[DFT-HSE06] ordered AlP0.5As0.5 (space group P3m1, trigonal): calculated smallest direct gap = 2.763 eV
[SOGGA11] LiAg2SbS4 (space group I-4): calculated smallest direct gap = 1.291 eV